First-principles data

r²SCAN gives tetragonal La3AgZn2 (P4/mmm) a width of hyperbolic range of 0.00 eV and a mean interband ε2 from 800 to 2500 nm of 38.
r²SCAN predicts that Mn2GeTe2F2 (P-4m2) has a largest spin moment within a sphere of 4.26 μB and a best other order less best altermagnet of -15 meV per magnetic atom.
r²SCAN gives monoclinic Sc2MgHfAs4 (P2/m) an elastic constant (C44) of 67.2 GPa, an elastic constant (C55) of 65.0 GPa, an elastic constant (C66) of 60.3 GPa, an elastic constant (C15) of -14.9 GPa, an elastic constant (C25) of 15.2 GPa and an elastic constant (C35) of -1.0 GPa.
r²SCAN gives orthorhombic MgAg5 (Cmmm) a reflectance (450 nm) of 70 %, a reflectance (550 nm) of 94 %, a reflectance (633 nm) of 95 % and a reflectance (650 nm) of 95 %.
r²SCAN gives YScNi (C2/m) an electrons per atom (filled shells, Y 4d) of 2.2, a band centre from the Fermi level (filled shells, Y 4d) of -1.51 eV, an electrons per atom (filled shells, Sc 3d) of 1.8, a band centre from the Fermi level (filled shells, Sc 3d) of -1.57 eV, an electrons per atom (filled shells, Ni 3d) of 8.9 and a band centre from the Fermi level (filled shells, Ni 3d) of -2.12 eV.
r2SCAN+rVV10 gives orthorhombic La4Bi2SeS (Imma) a volume of 31.3 Å³/atom.
r²SCAN predicts that orthorhombic TiCoPtCu (Pmmm) has a net magnetic moment of 0.00 μB/atom.
r2SCAN+U+rVV10 gives CuMnBr4 (P2) a volume of 25.4 Å³/atom.
r²SCAN gives Ba7Au2N2 (C2/m) a magnetisation of 0.010 T and a spin polarisation at Fermi level of 14 %.
r²SCAN gives tetragonal Y2MgZn4Al3 (P-4m2) an interband ε2 (0.5 eV) of 44, an interband ε2 (0.75 eV) of 24, an interband ε2 (1 eV) of 20, an interband ε2 (1.25 eV) of 22, an interband ε2 (1.5 eV) of 23 and an interband ε2 (2 eV) of 25.
r2SCAN shifted to the HSE06 gap predicts that KCO2N6 (P-1) has an onset of direct absorption at 1 per μm of 4.25 eV, a computed onset above band gap of 0.01 eV, an onset of direct absorption at 10 per μm of 5.15 eV, a direct absorption at 589 nm of 0.00 per μm and an efficiency of an ideal solar cell 0.5 μm thick by direct absorption of 0.0 %.
r2SCAN+U gives orthorhombic TbCuB5O10 (Ibam) a field gradient Vzz (Cu) of -17.9 ×10²¹ V/m², a field gradient's asymmetry (Cu) of 0.18, a quadrupole coupling size (Cu) of 95.3 MHz and a highest NQR line (Cu) of 47.9 MHz.
r2SCAN+U gives tetragonal Cs2CaU2O7 (I4/mmm) a field gradient Vzz (Cs) of 4.13 ×10²¹ V/m², a field gradient's asymmetry (Cs) of 0.00, a quadrupole coupling size (Cs) of 0.342 MHz, a highest NQR line (Cs) of 0.073 MHz, a field gradient Vzz (Ca) of -0.095 ×10²¹ V/m² and a field gradient's asymmetry (Ca) of 0.00.
r²SCAN predicts that orthorhombic HfZr6Nb (Amm2) (remark: metallic, and in good metals electrons carry most of the heat) has a bulk over shear modulus of 3.54, a longitudinal sound speed of 4.32 km/s, a transverse sound speed of 1.96 km/s, a mean sound speed of 2.21 km/s, a Debye temperature of 233 K and a minimum lattice thermal conductivity of 0.57 W/(m K).
HSE gives hexagonal CsRbGd2O4 (P-6m2) a computed band gap of 4.44 eV.
r2SCAN+rVV10 gives tetragonal La5GeTe4 (I4/m) a width of hyperbolic range of 0.00 eV and a mean interband ε2 from 800 to 2500 nm of 2.5.
r²SCAN gives monoclinic CoIr (Cm) an electrons per atom (filled shells, Co 3d) of 7.7, a band centre from the Fermi level (filled shells, Co 3d) of -2.74 eV, an electrons per atom (filled shells, Ir 5d) of 8.0 and a band centre from the Fermi level (filled shells, Ir 5d) of -3.74 eV.
r²SCAN gives NaTiO(AsO4) (P21/c) an elastic constant (C46) of 14.2 GPa.
r2SCAN+rVV10 predicts that monoclinic Rb11O5Br (C2/m) has an electron mass (at 12° from the normal to the ab plane) of 0.36 m_e, an electron mass (along b) of 0.46 m_e and an electron mass (at 12° from a) of 0.60 m_e.
r²SCAN predicts that ScZr6Rh2 (C2/m) has a states at the Fermi level of 0.93 per eV per atom.
r2SCAN + spin-orbit coupling gives trigonal PtSeS (P3m1) a valence spin splitting of 31 meV, a valence spin splitting coefficient α of 0.26 eV Å and a conduction spin splitting of 130 meV.
r²SCAN predicts that hexagonal Y10RuAg3 (P63/mmc) has a mean Bader basin volume (Y) of 22.2 Å³, a mean Bader basin volume (Ru) of 36.3 Å³ and a mean Bader basin volume (Ag) of 36.0 Å³.
r²SCAN predicts that RhPTe (P213) has a bulk over shear modulus of 1.50, a longitudinal sound speed of 5.86 km/s, a transverse sound speed of 3.48 km/s, a mean sound speed of 3.85 km/s, a Debye temperature of 433 K and a minimum lattice thermal conductivity of 1.0 W/(m K).
r²SCAN gives orthorhombic Rh6Zn5Al (Cmmm) a permittivity at 633 nm (ε1) of -0.44 and a permittivity at 633 nm (ε2) of 12.